Calculated properties

Compound & Space group & System & Functional & Result \\
\hline
Cs$_2$Fe$_2$O$_3$Se & R$\bar{3}$c, #167 & - & r²SCAN & site magnetic moment (max.) 3.38 μ_B; saturation magnetization 0.00 T; lowest energy among non-FM spin configurations, referenced to FM -521 meV per magnetic atom \\
NaLi$_2$MoF$_6$ & R3, #146 & start: HSE06 & spin-polarised G₀W₀@HSE06 & E(lowest unoccupied d) − E$_{CBM}$ (G₀W₀/HSE06) 0.00 eV \\